A Hf atom (in HfI3; bonded to 3 I, and to 3 O of the surface) of the adsorbed product of the step O-H* + HfI4 → O-HfI3* + HI on hydroxylated monoclinic HfO2(-111), with 2.3 terminal OH and 2.3 bridging OH per nm² (coverage 0.76 per nm²) was studied in HSE06 ΔSCF on r²SCAN+rVV10 geometries (remark: not checked against measurements; the product may have lower forms; less sure for a transition metal in a compound), where its Hf 4f7/2 chemical shift referenced to the hafnium atom bonded to 4 I in the free HfI4 molecule equals -1.65 eV.
A Hf atom (in C9H24HfN3; bonded to 3 N, and to O of the surface) of the adsorbed product of the step O-H* + Hf(NEtMe)4 → O-Hf(NEtMe)3* + HNEtMe on Si(100)-(2×1) with one OH and one H coadsorbed on each dimer in a non-alternating arrangement along the row (coverage 0.85 per nm²) was studied in PBEsol ΔSCF on r²SCAN+rVV10 geometries (remark: not checked against measurements; the product may have lower forms; less sure, as electrons probably drifted into a level that the hole pulls down; less sure for a transition metal in a compound), where its Hf 4f7/2 core-level shift (CLS) referenced to Hf coordinated by 4 N in the free Hf(NEtMe)4 molecule equals -0.11 eV.
A Hf atom (in C12H16HfN; bonded to N and 10 C, and to O of the surface) of the adsorbed product of the step O-Hf(MeCp)2(OMe)* + NH3 → O-Hf(MeCp)2(NH2)* + MeOH (earlier: Hf(MeCp)2Me(OMe) binds at O-H and loses Me as CH4) on (101)-oriented α-cristobalite SiO2 with a single-silanol surface concentration of 4.9 × 10¹⁴ cm⁻² (coverage 0.61 per nm²) was studied in PBEsol ΔSCF on r²SCAN+rVV10 geometries (remark: not checked against measurements; the product may have lower forms; less sure for a transition metal in a compound), where its core-level Hf 4f7/2 binding-energy shift (relative to Hf bonded to O and 11 C in gaseous Hf(MeCp)2Me(OMe)) equals 0.71 eV.